Calculated properties

1. Ti$_{2}$I$_{3}$Br$_{3}$ (space group P-62m, hexagonal): r²SCAN+U+rVV10 energy above hull 26 meV/atom, density 4.40 g/cm³, formation energy with spin-orbit coupling -1.148 eV/atom
2. NiPdGa$_{2}$ (space group P2$_{1}$, monoclinic): r2SCAN meta-GGA colour CIELAB (L*) 80, colour CIELAB (a*) 1, colour CIELAB (b*) 4, colour CIELAB (C*) 4
3. LaAg$_{3}$Ga (space group Cmcm, orthorhombic): r2SCAN meta-GGA colour CIELAB (L*) 83, colour CIELAB (a*) -3, colour CIELAB (b*) 15, colour CIELAB (C*) 15
4. SrPd$_{2}$P$_{2}$ (space group I4/mmm, tetragonal): r2SCAN meta-GGA electrons per atom (filled shells, Pd 4d) 9.3, band centre from the Fermi level (filled shells, Pd 4d) -3.38 eV, electrons per atom (filled shells, P 3p) 3.8, band centre from the Fermi level (filled shells, P 3p) -4.25 eV
5. V$_{4}$Cr$_{3}$Rh (space group P4/mmm, tetragonal): r2SCAN meta-GGA permittivity at 633 nm (ε1) 8.4, permittivity at 633 nm (ε2) 30
6. TlCrTiCl$_{6}$ (space group C2/c, monoclinic): r²SCAN+U+rVV10 Curie temperature 14 K, mean field temperature 35 K, Curie Weiss temperature 19 K, magnon bandwidth 21 meV
7. Sc2Fe3Si (space group P63/mmc): r2SCAN meta-GGA log moment slope with log volume 1.11, hydrostatic bulk modulus 125 GPa
8. K$_{6}$NiSi$_{2}$O$_{8}$ (space group P-1, triclinic): r²SCAN+U shifted to the HSE06 gap onset of direct absorption at 1 per μm 5.44 eV, theoretical onset above band gap 1.00 eV, onset of direct absorption at 10 per μm 5.95 eV, direct absorption at 589 nm 0.00 per μm, efficiency of an ideal solar cell 0.5 μm thick by direct absorption 0.0 %
9. La2Ru2Zn (space group C2/c): r2SCAN meta-GGA states at the Fermi level 0.37 per eV per atom
10. TiCr$_{2}$Mn (space group F-43m, cubic): r2SCAN meta-GGA wavelength (dip in reflectance) 480 nm, reflectance (dip in reflectance) 48 %
11. AmAgZnP$_{2}$ (space group P3m1, trigonal): r2SCAN meta-GGA band centre from the Fermi level (filled shells, Zn 3d) -7.46 eV, electrons per atom (filled shells, P 3p) 4.0, band centre from the Fermi level (filled shells, P 3p) -2.93 eV
12. Mg$_{4}$Co$_{7}$As$_{6}$ (space group Im-3m, cubic): r2SCAN meta-GGA nearest neighbours (Co–As) 2.40 Å, nearest neighbours (Mg–Co) 2.73 Å
13. CaRh$_{2}$As$_{2}$ (space group P4/nmm, tetragonal): r2SCAN meta-GGA elastic constant (C11) 157 GPa, elastic constant (C12) 101 GPa, elastic constant (C13) 116 GPa, elastic constant (C33) 181 GPa, elastic constant (C44) 46.0 GPa, elastic constant (C66) 32.6 GPa
14. Li$_{2}$ScPaSe$_{4}$ (space group P2/m, monoclinic): r2SCAN meta-GGA mean Bader basin volume (Li) 4.0 Å³, mean Bader basin volume (Sc) 11.4 Å³, mean Bader basin volume (Pa) 21.6 Å³, mean Bader basin volume (Se) 34.0 Å³
15. La$_{2}$CoRu$_{2}$ (space group Immm, orthorhombic): r2SCAN meta-GGA elastic constant (C44) 5.9 GPa, elastic constant (C55) 2.1 GPa, elastic constant (C66) 12.7 GPa
16. La2Zn3Ge6 (space group Cmcm): r2SCAN meta-GGA elastic constant (C11) 146 GPa, elastic constant (C12) 47.2 GPa, elastic constant (C13) 38.7 GPa, elastic constant (C22) 140 GPa, elastic constant (C23) 49.0 GPa, elastic constant (C33) 146 GPa
17. K$_{2}$InSn$_{2}$Cl$_{7}$ (space group Imm2, orthorhombic): r²SCAN+rVV10 shifted to the HSE06 gap refractive index at 589 nm (along a) 2.19, refractive index at 589 nm (along b) 2.01, refractive index at 589 nm (along c) 1.94
18. FeTa$_{3}$S$_{6}$ (space group P6$_{3}$22, hexagonal): r2SCAN meta-GGA magnetisation 0.23 T, spin polarisation at Fermi level 13 %
19. C24H27NO6 (space group P1): r²SCAN+rVV10 mean Bader basin volume (C) 9.5 Å³, mean Bader basin volume (H) 6.0 Å³, mean Bader basin volume (O) 16.9 Å³, mean Bader basin volume (N) 13.2 Å³
20. CaCuAu$_{3}$ (space group I4mm, tetragonal): r2SCAN meta-GGA formation energy -0.40 eV/atom
21. RbTaN2 (space group I-42d): r²SCAN with spin–orbit coupling valence spin splitting 0.00 meV, conduction spin splitting 3 meV
22. C$_{3}$H$_{8}$N$_{4}$O$_{2}$ (space group P2$_{1}$/c, monoclinic): r²SCAN+rVV10 hole mass (at 28° from [101]) 2.5 m_e, hole mass (at 18° from [10−1]) 3.5 m_e, hole mass (along b) 26 m_e
23. ScZrCS (space group P6$_{3}$mc, hexagonal): r2SCAN meta-GGA quadrupole coupling size (S) 3.55 MHz, highest NQR line (S) 1.77 MHz
24. NiCu$_{2}$Zn (space group I-4m2, tetragonal): r2SCAN meta-GGA shear modulus 63.9 GPa, Young's modulus 170 GPa, Poisson ratio 0.33, density 9.05 g/cm³, hydrostatic bulk modulus 166 GPa, universal anisotropy index 1.7